Q: What does r2SCAN+rVV10 give for the etch step (*Ge)GeCl3 + H2O(g) → *GeH + GeCl3(OH)(g) (H2O breaking the last Ge-Ge back bond) on Ge(111) with a monolayer of H (one on each outermost Ge atom) (1.25 nm² cell)?
A: The Ge-O distance at the transition state (a bond that the reaction forms) is 1.91 Å, the Ge-H distance at the transition state (a bond that the reaction forms) is 1.95 Å, the oxygen–hydrogen separation in the transition state for the bond that breaks is 1.11 angstrom, the TS bond distance of the Ge–Ge bond cleaved in the reaction is 3.45 angstrom and the TS imag. freq. (lower limit) is 543 cm⁻¹.